{"formula": "monoclinic Gd2O3", "sg": "C2/m", "xc": "r2SCAN", "lowest optical phonon frequency at Γ [cm^-1]": 68}
{"formula": "Sr2CuO2Cl", "sg": "R-3m", "xc": "HSEsol", "computed lowest direct bandgap [eV]": 4.25, "crystallographic density Dx [g cm⁻³]": 4.11, "energy relative to competing phases [meV/atom]": -13}